Simulation summary

Within PET-OMAD-S+D3(BJ) (machine-learned potential), a neutral vacancy on the In sublattice (V_In) (site 1 of 4) in ordered InSe0.75S0.25 in P3m1, #156 (32-atom simulation cell, with respect to the elemental phases) is found to have a formation energy E_f of 2.29 eV.
Within SevenNet-0 (machine-learned potential), a neutral vacancy on the Cu sublattice (V_Cu) in SrCuSb in P63/mmc, #194 (24-atom simulation cell, with respect to the elemental phases) is found to have a formation energy E_f of 0.26 eV.
Within PBEsol, a neutral vacancy on the Co sublattice (V_Co) in CoAl in R-3m, #166 (32-atom host supercell, Al-rich regime) is found to have a formation energy E_f of 0.99 eV.
Within AM05, a neutral Pd self-interstitial (Pd_i) in kotulskite (PdTe) in P63/mmc, #194 (32-atom host supercell, Pd-rich regime) (remark: doubtful: it includes the strain energy of another functional's geometry) is found to have a formation energy E_f of 0.46 eV.
Within PBE, a neutral Se-on-S antisite defect (Se_S) in ordered CdS0.5Se0.5 in R3m, #160 (28-atom simulation cell, with respect to the elemental phases) is found to have a formation energy E_f of 0.01 eV.
A neutral vacancy on the Mg sublattice (V_Mg) in wurtzite MgTe (36-atom host supercell, Mg-rich regime) was studied in SevenNet-0+D3(BJ) (machine-learned potential), where its formation energy E_f equals 2.20 eV.
A neutral vacancy on the H sublattice (V_H) (next to 4 Ti) in ordered Zr0.5Ti0.5H in P-4m2, #115 (32-atom simulation cell, with respect to the elemental phases) was studied in PBE, where its formation energy E_f equals 0.95 eV.
A neutral vacancy on the Ge sublattice (V_Ge) in zinc-blende Si0.5Ge0.5 (32-atom host supercell, Ge-rich regime) was studied in PBE (remark: doubtful: it includes the strain energy of another functional's geometry), where its formation energy E_f equals 3.42 eV.
Within rev-vdW-DF2, a neutral W-on-Mo antisite defect (W_Mo) (next to 5 S and 1 Se) in ordered W0.5Mo0.5S1.75Se0.25 in Pm, #6 (24-atom simulation cell, with respect to the elemental phases) is found to have a formation energy E_f of 0.14 eV.
Within PBE+D3, a neutral vacancy on the Al sublattice (V_Al) (next to 1 As and 3 Sb) in ordered AlP0.25As0.25Sb0.5 in R3m, #160 (32-atom simulation cell, with respect to the elemental phases) (remark: doubtful: it includes the strain energy of another functional's geometry) is found to have a formation energy E_f of 2.20 eV.
A neutral Ga vacancy in zinc-blende GaP in F-43m (32-atom cell, P-rich) was studied in PBEsol, where its formation energy E_f equals 3.58 eV.
Within PBEsol, a neutral Ti vacancy (11-fold site) in Ti2P in P-62m (27-atom cell, P-rich) (remark: doubtful: it includes the strain energy of another functional's geometry) is found to have a formation energy E_f of 0.85 eV.
A neutral vacancy on the Al sublattice (V_Al) (site 3 of 5) in NbWAl10 in P312, #149 (36-atom simulation cell, with respect to the elemental phases) was studied in MACE-MPA-0 (machine-learned potential), where its formation energy E_f equals 1.70 eV.
A neutral vacancy on the Pb sublattice (V_Pb) in PbCdBr4 in P2/m, #10 (24-atom simulation cell, with respect to the elemental phases) was studied in LDA (remark: doubtful), where its formation energy E_f equals 3.83 eV.
A neutral As vacancy (site 4 of 4) in GaAl4As4Sb in Cm (30-atom cell, from the pure elements) was studied in PBE (remark: doubtful), where its formation energy E_f equals 3.44 eV.
A neutral vacancy on the Ca sublattice (V_Ca) in CaSi2 in P4332, #212 (24-atom host supercell, Si-rich regime) was studied in LDA (remark: doubtful: it includes the strain energy of another functional's geometry), where its formation energy E_f equals 1.70 eV.
Within LAK, a neutral vacancy on the O sublattice (V_O) (site 5 of 5) in coesite (SiO2) in C2/c, #15 (24-atom host supercell, O-rich regime) (remark: doubtful: it includes the strain energy of another functional's geometry) is found to have a formation energy E_f of 5.92 eV.
A neutral Cd-on-Zn antisite (site 3 of 4) in Cd2Zn2S3Se in P3m1 (48-atom cell, from the pure elements) was studied in PBE+D3 (remark: doubtful: it includes the strain energy of another functional's geometry), where its formation energy E_f equals 0.25 eV.
Within LDA, a neutral Se self-interstitial (Se_i) in ordered MoS1.5Se0.25Te0.25 in P3m1, #156 (36-atom simulation cell, with respect to the elemental phases) (remark: doubtful: it includes the strain energy of another functional's geometry) is found to have a formation energy E_f of 0.95 eV.
Neutral Li at an interstitial site (Li_i) in Sc3In4GaBAl3N12 in P3, #143 (24-atom simulation cell, with respect to the elemental phases) was studied in r²SCAN+rVV10, where its formation energy E_f equals 1.18 eV.
A neutral Ga-on-In antisite (site 1 of 4) in In2GaP3 in P3m1 (36-atom cell, from the pure elements) was studied in rev-vdW-DF2 (remark: doubtful: it includes the strain energy of another functional's geometry), where its formation energy E_f equals -0.49 eV.
Neutral Cu at an interstitial site (Cu_i) in WTaS3Se in P3m1, #156 (36-atom simulation cell, with respect to the elemental phases) was studied in rVV10, where its formation energy E_f equals 1.50 eV.
A neutral vacancy on the P sublattice (V_P) in InBPSb in R3m, #160 (28-atom simulation cell, with respect to the elemental phases) was studied in PBE, where its formation energy E_f equals 1.71 eV.
A neutral Ti-on-Ru antisite defect (Ti_Ru) in CsCl-type TiRu (32-atom host supercell, Ti-rich regime) was studied in PET-OMAD-S (machine-learned potential), where its formation energy E_f equals 0.43 eV.
Within PBE+D3(BJ), a neutral N vacancy in Ge3N4 in I-43d (28-atom cell, Ge-rich) (remark: doubtful: it includes the strain energy of another functional's geometry) is found to have a formation energy E_f of 2.38 eV.
A neutral Br-on-Pb antisite (next to 3 Br and 3 I) in Pb2BrI3 in P3m1 (24-atom cell, from the pure elements) was studied in vdW-DF-cx (remark: doubtful: it includes the strain energy of another functional's geometry), where its formation energy E_f equals 2.56 eV.
Within PET-MAD-S 1.6 (machine-learned potential), a neutral vacancy on the Al sublattice (V_Al) (next to 6 Al, 4 Cu and 1 Ni) in CoNiCu2Al6 in P3m1, #156 (30-atom simulation cell, with respect to the elemental phases) is found to have a formation energy E_f of 2.23 eV.
Within PBE, neutral O at an interstitial site (O_i) in AlB2-type MgB2 (24-atom host supercell, B-rich regime) (remark: doubtful: it includes the strain energy of another functional's geometry) is found to have a formation energy E_f of -1.02 eV.
A neutral Si vacancy (site 1 of 3) in Ge2Si3C5 in R3m (40-atom cell, from the pure elements) was studied in LDA (remark: doubtful: it includes the strain energy of another functional's geometry), where its formation energy E_f equals 6.12 eV.
A neutral Si-on-Pt antisite defect (Si_Pt) (next to 6 Si and 4 Ti) in TiPtSi2 in Pm, #6 (32-atom simulation cell, with respect to the elemental phases) was studied in PBEsol, where its formation energy E_f equals 1.90 eV.
A neutral Ga self-interstitial (Ga_i) in ordered Sc0.25Ga0.5Al0.25N in P-42m, #111 (32-atom simulation cell, with respect to the elemental phases) was studied in MACE-MPA-0+D3(BJ) (machine-learned potential), where its formation energy E_f equals 4.09 eV.
A neutral vacancy on the Sn sublattice (V_Sn) in NaCl-type SnAs (32-atom host supercell, As-rich regime) was studied in LDA (remark: doubtful: it includes the strain energy of another functional's geometry), where its formation energy E_f equals 1.47 eV.